DFT results

Calculations on a Ta-for-Sr substitution (Ta_Sr) in Cu2SrO3 (space group #65) (1 in 6) with PET-OMat-S (machine-learned potential) yield a substitution energy of 0.9 eV.
Calculations on Pt2Ni5CoFe6 (space group #38) with PBEsol yield a density of 11.02 g/cm³, a mean distance to the nearest neighbour of 2.424 Å, a lattice constant a of 4.044 Å, a lattice constant b of 4.044 Å, a lattice constant c of 19.86 Å and a mean distance from Co to its 8 nearest neighbours of 2.428 Å.